Computed values

Compound, Symmetry, System, Functional, Remark, "Lowest resonance frequency of phonon scattering from scattering phase shifts, sharp and broad resonances alike [THz]"
rhombohedral GaInZnO4, No. 160, "O vacancy, ordered model, (1 Ga + 3 Zn)-coordinated O site, neutral", HSE06 (partly with r2SCAN force constants) + T-matrix, "not checked against measurements; the real, disordered material conducts heat much less well; a lower structure may have been missed; this charge state may not be the stable one", 4.0